{"formula": "TaNbP4", "sg": "Cm, No. 8", "case": "+1.2% [100] uniaxial strain", "xc": "WC", "strain energy [meV/atom]": 2.509, "stress along the uniaxial loading direction (positive for tension) [GPa]": 4.188}
{"formula": "InCl", "sg": "Cmcm", "case": "-1.2% uniaxial strain along [010]", "xc": "GGA-PBEsol", "strain energy [meV/atom]": 0.324, "stress along the uniaxial loading direction (positive for tension) [GPa]": -0.271}
{"formula": "La2Y2N3F3", "sg": "Pm, No. 6", "case": "+0.8% [001] uniaxial strain", "xc": "SevenNet-0 (machine-learned potential)", "strain energy [meV/atom]": 0.258, "stress along the uniaxial loading direction (positive for tension) [GPa]": 0.596}
{"formula": "CoAl7", "sg": "P2/m, No. 10", "case": "(001)-plane biaxial strain: +3%, cell clamped out of plane", "xc": "EAM (force field)", "strain energy [meV/atom]": 18.73, "average in-plane normal stress (+ tensile, − compressive) [GPa]": 5.641}
{"formula": "ScInN2", "sg": "P3m1, No. 156", "case": "-1.5% (0001) biaxial strain", "xc": "GGA-PBE", "strain energy [meV/atom]": 4.661, "average in-plane normal stress (+ tensile, − compressive) [GPa]": -3.277}
{"formula": "PbSrTi2O6", "sg": "P4mm, No. 99", "case": "+1.5% [110] uniaxial strain", "xc": "PET-OMAD-S+D3(BJ) (machine-learned potential)", "strain energy [meV/atom]": 2.119, "stress along the uniaxial loading direction (positive for tension) [GPa]": 3.820}
{"formula": "buetschliite (K2CaC2O6)", "case": "-0.5% (0001) biaxial strain", "xc": "PET-OMAD-S (machine-learned potential)", "strain energy [meV/atom]": 0.284, "average in-plane normal stress (+ tensile, − compressive) [GPa]": -0.682}
{"formula": "YLuO3", "sg": "P3m1", "case": "+2.4% uniaxial strain along [0001]", "xc": "GGA-PBEsol", "strain energy [meV/atom]": 3.040, "stress along the uniaxial loading direction (positive for tension) [GPa]": 3.373}
{"formula": "Ge3Si5", "sg": "P3m1, No. 156", "case": "-3% (0001) biaxial strain", "xc": "GGA-PBE", "strain energy [meV/atom]": 25.63, "average in-plane normal stress (+ tensile, − compressive) [GPa]": -6.626}
{"formula": "MnFeCo3Ni3", "sg": "R-3m, No. 166", "case": "+1.5% (0001) biaxial strain", "xc": "GGA-PBEsol", "remark": "doubtful", "strain energy [meV/atom]": 6.461}
{"formula": "BaSrZr2O6", "sg": "Pmm2, No. 25", "case": "-1% [010] uniaxial strain", "xc": "rigid-ion Morse (force field)", "remark": "doubtful", "strain energy [meV/atom]": 1.721, "stress along the uniaxial loading direction (positive for tension) [GPa]": -3.853}
{"formula": "LaBiFe2O6", "sg": "R3", "case": "-2% biaxial strain in the (0001) plane", "xc": "GGA-PBE", "remark": "doubtful", "strain energy [meV/atom]": 9.871}
{"formula": "Ta3Nb2Ru5", "sg": "P2/m", "case": "+2.25% shear strain between [001] and [010]", "xc": "PET-OMat-S (machine-learned potential)", "strain energy [meV/atom]": 2.587, "shear stress σ_s [GPa]": 2.279}
{"formula": "GaAlNP", "sg": "P3m1, No. 156", "case": "+0.8% (0001) biaxial strain", "xc": "PBE+D3(BJ)", "strain energy [meV/atom]": 1.355, "average in-plane normal stress (+ tensile, − compressive) [GPa]": 1.832}
{"formula": "In3GaSe3S", "sg": "P3m1", "case": "+2.25% shear strain between [1-100] and [0001]", "xc": "PBE+D3(BJ)", "strain energy [meV/atom]": 0.445, "shear stress σ_s [GPa]": 0.228}
{"formula": "Cd2ZnN2", "sg": "I4/mmm, No. 139", "case": "-1.5% [110] uniaxial strain", "xc": "PET-OMAD-S (machine-learned potential)", "strain energy [meV/atom]": 0.887, "stress along the uniaxial loading direction (positive for tension) [GPa]": -1.334}
{"formula": "InAl2As3", "sg": "P3m1, No. 156", "case": "-3% (0001) biaxial strain", "xc": "revPBE+D3(BJ)", "strain energy [meV/atom]": 21.28, "average in-plane normal stress (+ tensile, − compressive) [GPa]": -4.760}
{"formula": "LiBe2SiGe", "sg": "P4/nmm", "case": "-0.5% biaxial strain in the (001) plane", "xc": "DFT-LDA", "strain energy [meV/atom]": 0.414, "average in-plane normal stress (+ tensile, − compressive) [GPa]": -0.905}
{"formula": "PtNiS2", "sg": "Pmmm", "case": "+3% biaxial strain in the (001) plane, other dimensions held", "xc": "GGA-PBE", "strain energy [meV/atom]": 21.04, "average in-plane normal stress (+ tensile, − compressive) [GPa]": 5.850}
{"formula": "SiO2", "sg": "Ima2", "case": "+0.8% biaxial strain in the (001) plane", "xc": "GGA-PBEsol", "strain energy [meV/atom]": 0.459, "average in-plane normal stress (+ tensile, − compressive) [GPa]": 0.930}
{"formula": "MgCdSiGeO6", "sg": "R3", "case": "+2.25% biaxial strain in the (0001) plane, other dimensions held", "xc": "MACE-MPA-0 (machine-learned potential)", "strain energy [meV/atom]": 15.16, "average in-plane normal stress (+ tensile, − compressive) [GPa]": 9.964}
{"formula": "Ba2ZrSnO6", "sg": "P4/mmm, No. 123", "case": "+3% (100) biaxial strain", "xc": "PET-OMAD-S (machine-learned potential)", "strain energy [meV/atom]": 23.86, "average in-plane normal stress (+ tensile, − compressive) [GPa]": 8.322}
{"formula": "Al4PAs2Sb", "sg": "Pmm2", "case": "-0.5% uniaxial strain along [001]", "xc": "MACE-MPA-0 (machine-learned potential)", "strain energy [meV/atom]": 0.113, "stress along the uniaxial loading direction (positive for tension) [GPa]": -0.300}
{"formula": "HfTi2V2N5", "sg": "R3m, No. 160", "case": "+1.6% (0001) biaxial strain", "xc": "SevenNet-l3i5 (machine-learned potential)", "strain energy [meV/atom]": 7.001, "average in-plane normal stress (+ tensile, − compressive) [GPa]": 7.234}
{"formula": "YScN2", "sg": "P4/mmm", "case": "-1.5% uniaxial strain along [100]", "xc": "PET-OMat-S (machine-learned potential)", "strain energy [meV/atom]": 3.023, "stress along the uniaxial loading direction (positive for tension) [GPa]": -4.884}
{"formula": "PtPd3Ge2Si2", "sg": "Pm, No. 6", "case": "under +2.25% shear between [010] and [001]", "xc": "MACE-MPA-0 (machine-learned potential)", "strain energy [meV/atom]": 1.328, "shear stress σ_s [GPa]": 1.207}
{"formula": "Pb4SSe3", "sg": "I4/mmm, No. 139", "case": "+2.25% [001] uniaxial strain", "xc": "PET-OMAD-S (machine-learned potential)", "strain energy [meV/atom]": 4.862, "stress along the uniaxial loading direction (positive for tension) [GPa]": 2.387}
{"formula": "NiAs-type TiAs", "case": "+1.6% (0001) biaxial strain", "xc": "PET-MAD-S 1.6 (machine-learned potential)", "strain energy [meV/atom]": 5.877, "average in-plane normal stress (+ tensile, − compressive) [GPa]": 3.209}
{"formula": "LiCd5O3F5", "sg": "R3m, No. 160", "case": "+0.5% (0001) biaxial strain", "xc": "GGA-PBEsol", "strain energy [meV/atom]": 0.217, "average in-plane normal stress (+ tensile, − compressive) [GPa]": 0.532}
{"formula": "Ti2VTa2C5", "sg": "R-3m, No. 166", "case": "+1.5% (0001) biaxial strain", "xc": "r²SCAN", "strain energy [meV/atom]": 9.020, "average in-plane normal stress (+ tensile, − compressive) [GPa]": 9.107}
{"formula": "Cd6HgTe7", "sg": "R3m, No. 160", "case": "-1.5% [0001] uniaxial strain", "xc": "Stillinger-Weber (force field)", "strain energy [meV/atom]": 1.381, "stress along the uniaxial loading direction (positive for tension) [GPa]": -0.863}
{"formula": "ZrSi3O8", "sg": "Fmm2", "case": "-3% uniaxial strain along [001], other dimensions held", "xc": "PET-MAD-S 1.6+D3(BJ) (machine-learned potential)", "strain energy [meV/atom]": 6.234, "stress along the uniaxial loading direction (positive for tension) [GPa]": -3.188}